DFT results

Within r2SCAN-D4/SMD//B3LYP-D4, the Si-N bond-breaking reaction between the SiON model cluster Si(OSiH3)3-NHSiH3 and water in aqueous solution (pure water, 3 explicit water molecules added, associative alternative to the lowest pathway identified) (remark: this method missed its lab check; ωB97M-V's Si-N barriers are far below those from measured etch rates) is found to have a Gibbs free energy barrier at 25 °C (largest rise from the reactants or any preceding minimum) of 72.5 kJ mol⁻¹.
Within RPBE + transition-state theory with r2SCAN vibrations, Al2Ti [Cmmm] (0.2 at.% excess Ti, with the a axis shorter than b) (remark: the same calculation in r2SCAN missed its lab check on diffusion in compounds; a lower path may exist) is found to have an E_a of the net-transport (non-tracer) diffusivity of Ti along a at 300 °C of 2.27 eV, a log10 D_Ti (cm²/s) at 100 °C, ∥ a, net transport, not tracer of -35.0, a log10 D_Ti (cm²/s) at 300 °C, ∥ a, net transport, not tracer of -24.3 and a log10 D_Ti (cm²/s) at 400 °C, ∥ a, net transport, not tracer of -21.3.
CH3C(O)N(ads) on Cu(111) was studied in rev-vdW-DF2 (remark: this method missed its lab check), where its reaction energy of formation from gaseous CH4, NH3, H2O and H2 equals 2.72 eV.
Within scalar-relativistic r2SCAN, an isolated pair of neutral Rh and Ir atoms (lowest electronic state found, spin-unrestricted) is found to have a difference between the numbers of majority- and minority-spin electrons at 1.8 Å of 2, a difference between the numbers of majority- and minority-spin electrons at 2 Å of 4 and a difference between the numbers of majority- and minority-spin electrons at 2.2 Å of 4.
the homogeneous gas reaction SiBr4 + SiCl2 → SiBr3SiBrCl2 (bond insertion) was studied in ωB97X-D3(BJ), where its ΔS_rxn at 298 K and 1 bar equals -159.4 J/(mol K) and its ZPE correction to ΔH_rxn equals 5.9 kJ mol⁻¹.
the gas-phase reaction S(OMe)2 → SH(OMe) + HCHO was studied in transition-state theory on ωB97M-V//PBE0-D3(BJ) (remark: not checked against measurements; spin-contaminated), where its common logarithm of the unimolecular rate coefficient in the high-pressure limit (s⁻¹), 200 °C equals -25.1, its common logarithm of the unimolecular rate coefficient in the high-pressure limit (s⁻¹), 300 °C equals -18.4 and its common logarithm of the unimolecular rate coefficient in the high-pressure limit (s⁻¹), 400 °C equals -13.7.
One Kr atom in hydrogenated amorphous carbon (a-C:H) with 36% H (modelled as C96H54) (at one cell's lowest site, centred 2.79 Å from the nearest atom of the undisturbed glass, closest contact Kr to H 2.81 Å) was studied in rev-vdW-DF2 on r2SCAN+rVV10 geometries (remark: not checked against measurements; the glass is a bond-switching model), where its ΔE_sol (free gas → dissolved state, negative if exothermic) equals -0.32 eV.
The point defect Ru_i in YAG (YAG) was studied in HSE (remark: a lower state may be missing; a further charge may be stable; this method missed its lab check), where its q_max (stable charge states) equals 5 e and its lowest value of q among the stable charge states equals 0.00 e.
Within scalar-relativistic r2SCAN, an isolated pair of neutral Al and Ar atoms (lowest electronic state found, relative to the separate atoms) (remark: not checked against measurements) is found to have a two-body interaction energy at 0.4 Å separation of 1133.3 eV, a two-body interaction energy at 0.45 Å separation of 826.5 eV, a two-body interaction energy at 0.5 Å separation of 611.1 eV, a two-body interaction energy at 0.6 Å separation of 356.1 eV, a two-body interaction energy at 0.7 Å separation of 224.7 eV and a two-body interaction energy at 0.8 Å separation of 151.5 eV.
The point defect Au_Si in quartz (silica) [P3_221, #154] (charge +1, spin 1, about C1 symmetry, nucleus: O with 1 Si at 1.65 Å and 1 Au at 1.87 Å, 1.87 Å from the atom with the most spin, the lower in isotropic coupling's size of 2 such) was studied in HSE, where its oxygen-17 hyperfine interaction tensor eigenvalue closest to zero equals 14.2 MHz, its intermediate-magnitude principal value of the ¹⁷O hyperfine tensor equals 17.3 MHz, its ¹⁷O A-tensor eigenvalue of largest magnitude equals -65.7 MHz and its core correction A_1c to the ¹⁷O Fermi-contact hyperfine coupling equals 23.5 MHz.
Within RPBE on rescaled r2SCAN geometries, a free-standing 0.77 nm thick (100) film of NiSi [Pnma] (12 atomic layers, both faces Si-terminated and cut 0.87 Å above the next Ni layer, 300 K, current along [001]) (remark: not checked against measurements) is found to have a ballistic conductance per width G/W at -0.2 eV relative to the Fermi level of 4.92 G₀/nm, a ballistic conductance per width G/W at -0.1 eV relative to the Fermi level of 4.71 G₀/nm, a ballistic conductance per width G/W at +0.1 eV relative to the Fermi level of 3.73 G₀/nm and a ballistic conductance per width G/W at +0.2 eV relative to the Fermi level of 4.18 G₀/nm.
Within rev-vdW-DF2, the reaction Pt(acac)2(g) + SiH3N(CH3)2(g) → PtSi(s) + 2 CH3C(O)CHCCH2(g) + CH3NCH2(g) + H2(g) + 2 H2O(g) (acac: acetylacetonate) (remark: this method missed its lab check, putting depositions too far uphill) is found to have a ZPE-uncorrected reaction energy (electronic energies only) of 2.27 eV, a reaction free energy ΔG(T = 200 °C, p_i = 1 bar for each gas) of -1.20 eV, a reaction free energy ΔG(T = 300 °C, p_i = 1 bar for each gas) of -1.86 eV and a reaction free energy ΔG(T = 400 °C, p_i = 1 bar for each gas) of -2.51 eV.
Within HSE06 on r2SCAN+rVV10 geometries, Si in place of Al paired with C in place of N at the 180° domain wall on (10-10) in wurtzite AlN (the zigzag inversion boundary IDB*, charge 0, defect at (0.333, 0.667, 0) and (-0.333, 0.333, 0) of the non-polar parent's cell, one defect per 93 Å² of wall, wall moving held flat) (remark: not checked against measurements) is found to have a ΔE_barrier for the DW to pass the defect, overall, easier direction of 3.420 eV, an overall energy barrier for the domain wall to pass the defect, harder direction of 3.478 eV and an E_b of the pristine domain wall (same wall area) of 3.071 eV.
Within HSE, the point defect Au_i in zinc-blende aluminum arsenide (remark: a lower state may be missing; a charge may not be stable; this method missed its lab check on levels) is found to have an E_ZPL (hole capture, initial charge 0) of 1.64 eV, a reorganization energy for hole capture by the q = 0 defect of 0.36 eV, an average phonon energy ⟨ħω⟩ for hole trapping at a defect of charge 0 of 27 meV, a crossing-point barrier for nonradiative multiphonon hole capture by the center in charge state 0 of 1.15 eV, an emission peak energy for radiative hole capture in charge state 0 of 1.28 eV and a FWHM at room temperature of the luminescence from hole capture by a centre of charge 0 of 0.33 eV.
The point defect Na_Sn in cassiterite (tin dioxide) was studied in r2SCAN with HSE06 band edges (remark: a further charge may be stable), where its q_max (stable charge states) equals 0.00 e and its lowest value of q among the stable charge states equals -3 e.
Within HSE, interstitial H near the interface of SiO2 on Si0.75Ge0.25(001) strained to Si (5.6 Å from interface 1 in a-SiO2, bonded to 1 O for q = +1 and to 1 Si for q = -1) (remark: one site in one model) is found to have a net spin polarization N↑ − N↓ in charge state 0 of 1 μB, an IAO charge of the H atom, charge state 0 of 0.01 e and a maximum Hirshfeld spin moment on a single atom (H), charge state 0 of 0.75 μB.